Calculated properties

ωB97M(2)//PBE0-D3(BJ) predicts that the gas-phase reaction AlEt3 + NH3 → AlEt2(NH2) + C2H6 (remark: not checked against measurements) has a ΔH_298K for the reaction of -111.2 kJ mol⁻¹.
r2SCAN+rVV10 predicts that the reaction Si-H* + AlEt3 → Si-AlEt2* + C2H6 (ligand exchange on a hydrogen-ended surface) on silicon (100)-(2×1) surface, dimer dangling bonds each saturated by one H (in-plane supercell area 1.18 nm²) has a formed Al-Si bond length in the final state (FS) of 2.46 angstrom.
PBEsol ΔSCF on r2SCAN geometries gives the V_Be–V_O center in bromellite (beryllium monoxide) (charge 0, atom: Be with 4 O at 1.56 to 1.70 Å, 2.6 Å from the defect) (remark: such values missed their lab check, which had only other elements) a Be 1s binding energy shift with respect to the pristine bulk of -0.68 eV.
HSE06 gives a P_i center in gallium monophosphide (GaP) (charge 0, spin 1/2, about Cs symmetry, nucleus: P with 4 Ga at 2.36 to 2.39 Å, 3.12 Å from the atom with the most spin, mean of 2 alike) (remark: the isotropic part lacks core polarization) an isotropic component of the phosphorus-31 hyperfine tensor of 110 MHz and a dipolar ³¹P hyperfine coupling T (A∥ = A_iso + 2T) of 6.98 MHz.
transition-state theory on r2SCAN+rVV10 gives the reaction O-H* + Ru(EtCp)2 → O-Ru(EtCp)* + EtCpH (Ru(EtCp)2 = bis(ethylcyclopentadienyl)ruthenium) at a full inhibitor layer of acetic acid (bound by AcOH + OH* → C2H3O2* + H2O; 6.7 per nm²), less one molecule per cell, on amorphous HfO2 with 6.7 OH/nm² (1.19 nm² supercell, gas pressure 10 Pa) (remark: not checked against measurements; a surface atom is drawn up, over an unknown barrier; an unconfirmed saddle; one patch of a glass that a learned potential made; other bonds change too; with estimated vibrations) a log10 of the site-normalised net rate (s⁻¹) at 150 °C, parallel reactions not considered of -25.5, a log10 of the site-normalised net rate (s⁻¹) at 250 °C, parallel reactions not considered of -20.5 and a log10 of the site-normalised net rate (s⁻¹) at 350 °C, parallel reactions not considered of -17.4.
HSE06-D3(BJ)//r2SCAN+rVV10 gives the reaction O-H* + Hf(NMe2)4 → O-Hf(NMe2)3* + HNMe2 (Hf(NMe2)4 = tetrakis(dimethylamido)hafnium) at a full inhibitor layer of trimethoxy(propyl)silane (bound by Si(nPr)(OMe)3 + H* → SiC5H13O2* + CH4O; 2.0 per nm²), less one molecule per cell, on amorphous WO3 surface bearing 4.1 OH groups per square nanometer, a model of the native oxide on W metal (in-plane cell area 1.46 nm²) (remark: not checked against measurements; one patch of a glass that a learned potential made) a reaction energy before product desorption, relative to the separated reactants of -2.29 eV and a net reaction energy with reactants and products at infinite separation of -1.74 eV.
PBEsol gives the polar Pca2₁ phase of ZrO2 with 6.25 cat.% Y and compensating vacancies on 1.56% of O sites (0 GPa, one Zr30Y2O63 quasirandom supercell, spatially uniform +P to −P switching, cross-plane oxygen motion through Pbcm) (remark: the same calculation in r2SCAN+rVV10 missed its lab check; real films switch at far lower fields) an intrinsic coercive field for forward switching, from the steepest slope of the energy path of 15.6 MV/cm and an E_c,int from the path's maximum slope, backward direction of 14.7 MV/cm.
ωB97M-V/SMD//B3LYP-D4 gives the first intermediate in the aqueous cleavage of the Si-O bond of Si(OH)3-OAl(OH)2(H2O) (a cluster model of a silicate of Al) by H3PO4 (3 further explicit waters, etchant at 1 mol/L, associative path; at this point: adduct) a Wiberg bond index (WBI) for the Si-O bond to the departing group of 0.76, an intrinsic atomic orbital partial charge on the central silicon atom of 1.88 e and a leaving O atom charge (IAO) of -1.06 e.
r2SCAN predicts that a H_i center in 4H-carborundum (4H structure, net charge +1) has a nearest-neighbor H–C distance of 1.12 angstrom, a nearest-neighbor H–Si distance of 1.73 angstrom, a separation of hydrogen from its 2nd nearest neighbouring carbon atom of 2.04 angstrom, a d(H–Si) for the 2nd–3rd nearest Si atoms of 2.11 angstrom and a hydrogen–carbon separation for the 3rd to 4th closest neighbouring carbon atoms of 2.42 angstrom.
r2SCAN + one-dimensional multiphonon theory with HSE06 coupling gives a C_N center in β-trisilicon tetranitride [P63/m] (at the N site with 3 Si neighbors (average distance 1.73 Å), spin moment 0 μB in the +1 charge state and 1 μB in the 0 charge state) (remark: a lower electronic state was found; one vibration describes it poorly; such values missed their lab check badly, and real capture can be far faster) a hole capture cross section by direct multiphonon emission at 300 K for the defect in charge state 0 of 6.7e-17 cm².
HSE06 on r2SCAN geometries predicts that an In atom (bonded to 5 O at 2.08 to 2.17 Å) in low-density a-InGaZnO4 (ρ = 5.24 g/cm³) (quenched structure 1, no defects) (remark: such values missed their lab check, which had only other elements; a learned potential made the glass) has a ¹¹⁵In C_Q of -222 MHz.
r2SCAN gives an O atom (bonded to 2 In and 1 Zn; 2.90 Å from the defect) at an O vacancy holding two H (charge 0; as two H on metals; the missing O was bonded to 2 Ga and 1 Zn; nearest metals Ga at 1.9 Å, Zn at 1.9 Å, Ga at 2.2 Å, Ga at 2.8 Å and In at 3.6 Å) in In-Ga-Zn oxide (amorphous, 2:1:1 metal atomic ratio) (remark: not checked against measurements; a learned potential made the glass; includes a lasting rearrangement of the glass; with the core hole its sign may differ) an O 1s XPS binding energy shift (initial-state approximation) referenced to the mean of all O sites in the defect-free film of -0.27 eV and an O 1s binding energy shift in the initial-state approximation, relative to the same atom without the defect of 0.17 eV.
r2SCAN+rVV10 gives aniline adsorbed on α-cristobalite SiO2(101) at a coverage of 4.9 Cl nm⁻² (in-plane cell area 1.63 nm²) a minimum H(molecule)–Cl(surface) distance of 2.64 angstrom and a Bader charge of the adsorbate of 0.00 e.
RPBE//PBE0-D3(BJ) predicts that the gas-phase reaction Pt(PF3)4 → Pt(PF3)3 + PF3 (remark: not checked against measurements) has a ΔH_298K of reaction of 53.7 kJ mol⁻¹.
harmonic transition-state theory on RPBE//rev-vdW-DF2 gives the reaction SiOCH(CH2N(CH3)2)(CH3)* → dmap* + Si* on Ni(111) (dmap: 1-dimethylamino-2-propoxide) a log10 of the forward rate constant in s⁻¹ at 200 °C of -2.2, a log10 of the forward rate constant in s⁻¹ at 300 °C of 0.4, a log10 of the forward rate constant in s⁻¹ at 400 °C of 2.3 and a common logarithm of the rate constant of the back reaction in s⁻¹ per site, at 300 °C and unit coverages of 7.4.
PBE0-D3(BJ)//ωB97X-D3(BJ) gives dissociative ionization of gas-phase RuI2(CO) by electron impact to give RuI(CO)⁺ + I + 2e⁻ (remark: not checked against measurements; includes a large, rough spin-orbit shift) a thermodynamic threshold energy at 0 K of 10.62 eV.
ωB97M(2)//PBE0-D3(BJ) gives the gas-phase reaction AlF3(AsH3) → AlF3 + AsH3 (remark: this method missed its lab check) a BDE at 298 K of 66.9 kJ mol⁻¹.
ωB97X-D3(BJ) predicts that gaseous AlMe2Cl⁺ (doublet, cation of: chlorodimethylaluminium (DMAC)) has a ZPVE of 1.936 eV.
ωB97X-D3(BJ) gives gaseous SnCl3I⁺ (doublet, cation of: trichloroiodotin) a net atomic charge of tin in the Hirshfeld scheme of 0.61 e, a Hirshfeld charge on each Cl atom of -0.04 e, a net atomic charge of iodine in the Hirshfeld scheme of 0.51 e, a Hirshfeld spin density on Sn of 0.02, a lowest spin population on an individual chlorine atom from Hirshfeld analysis of 0.00 and a max. Hirshfeld spin on any one Cl atom of 0.03.
LDA gives zinc-blende Al0.75Sc0.25N doped with 12.5% Be on the cation sublattice and compensated by 4.17% vacancies on the N sublattice (relaxed lattice parameters and positions (zero stress), one Al30Sc12Be6N46 SQS, no configurational averaging) (remark: not checked against measurements) a unit-cell dimension a of 4.427 angstrom.
RPBE//rev-vdW-DF2 predicts that the decomposition of chemisorbed or physisorbed AlFI3 to surface-bound AlFI2 and I on Al/Ir-terminated IrAl(110) (remark: a bond is so stretched that an adsorbate may be little more than its pieces; the saddle has no imaginary mode on a rigid slab; the barrier may be too low, as DFT didn't follow the whole path) has an intrinsic activation energy of the surface step, from the adsorbed reactant of 0.02 eV.
r2SCAN+rVV10 predicts that polar orthorhombic (Pca21) Hf0.5Zr0.5O2 with In on 12.5% of the cation sites and Ta on 12.5% of the cation sites (stress-free, one quasi-random Hf12Zr12In4Ta4O64 cell, single domain, axis 1 the long one and 3 along the polarization as counted from fluorite) (remark: not checked against measurements) has a C11 of 340 GPa, a C22 of 386 GPa, a C33 of 372 GPa, a C23 of 127 GPa, a C13 of 95 GPa and a C12 of 135 GPa.
HSE06 ΔSCF on r2SCAN geometries predicts that Hf on Ga's site in wurtzite GaN [P63mc] (charge +1, atom: Ga with 4 N at 1.94 to 1.97 Å, 3.3 Å from the defect) (remark: such values missed their lab check, which had only other elements) has a Ga 2p binding energy shift with respect to the pristine bulk of 0.48 eV.
LAK on r2SCAN geometries predicts that an O atom (bonded to 3 Ga at 1.88 to 1.95 Å) in amorphous Ga-Zn mixed oxide with a molar Ga-to-Zn ratio of 2:1 (quenched structure 1, no defects) (remark: such values missed their lab check; a learned potential made the glass) has a C_Q(¹⁷O) of 6.43 MHz.